At the binary-encounter-Bethe (BEB) theory on G0W0 levels//ωB97X-D3(BJ) level, gaseous RhBr4 (name: rhodium tetrabromide) (remark: not checked against measurements) shows an electron-impact ionisation rate coefficient for Maxwellian electrons at kT = 2 eV of 7.7e-16 m³/s, an electron-impact ionisation rate coefficient for Maxwellian electrons at kT = 3 eV of 6.2e-15 m³/s, an electron-impact ionisation rate coefficient for Maxwellian electrons at kT = 5 eV of 3.8e-14 m³/s and an electron-impact ionisation rate coefficient for Maxwellian electrons at kT = 10 eV of 1.8e-13 m³/s.
At the binary-encounter-Bethe (BEB) theory on G0W0 levels//ωB97X-D3(BJ) level, gaseous GaCl2(NMe3) (name: dichloro(trimethylamine)gallium) (remark: not checked against measurements) shows an electron-impact ionisation rate coefficient for Maxwellian electrons at kT = 2 eV of 6.9e-16 m³/s, an electron-impact ionisation rate coefficient for Maxwellian electrons at kT = 3 eV of 5e-15 m³/s, an electron-impact ionisation rate coefficient for Maxwellian electrons at kT = 5 eV of 3.1e-14 m³/s and an electron-impact ionisation rate coefficient for Maxwellian electrons at kT = 10 eV of 1.5e-13 m³/s.
According to binary-encounter-Bethe (BEB) theory on Hartree-Fock orbitals with an ωB97M-V threshold, gaseous Cr(CO)4(NCMe) (name: (acetonitrile)tetracarbonylchromium) (remark: not checked against measurements; its ionization threshold is unsure) has an electron-impact ionisation rate coefficient for Maxwellian electrons at kT = 2 eV of 1.1e-15 m³/s, an electron-impact ionisation rate coefficient for Maxwellian electrons at kT = 3 eV of 5.5e-15 m³/s, an electron-impact ionisation rate coefficient for Maxwellian electrons at kT = 5 eV of 2.6e-14 m³/s and an electron-impact ionisation rate coefficient for Maxwellian electrons at kT = 10 eV of 1.3e-13 m³/s.
At the binary-encounter-Bethe (BEB) theory on G0W0 levels//ωB97X-D3(BJ) level, gaseous Si(vinyl) (name: vinylsilicon) (remark: not checked against measurements) shows an electron-impact ionisation rate coefficient for Maxwellian electrons at kT = 2 eV of 8.6e-16 m³/s, an electron-impact ionisation rate coefficient for Maxwellian electrons at kT = 3 eV of 4.6e-15 m³/s, an electron-impact ionisation rate coefficient for Maxwellian electrons at kT = 5 eV of 2.1e-14 m³/s and an electron-impact ionisation rate coefficient for Maxwellian electrons at kT = 10 eV of 8.5e-14 m³/s.